DFT results

HISS run on substitutional Sn on an In site with added H near the amorphous HfO₂/amorphous In₃GaZn₂O₈ interface, 1.5 Å into the a-In₃GaZn₂O₈ from interface 1 (remark: one site in one model; a metastable level in HSE06; the same calculation in HSE06 missed its lab check) finished: (+1/0) charge transition level above the VBM of amorphous In₃GaZn₂O₈ = 2.78 eV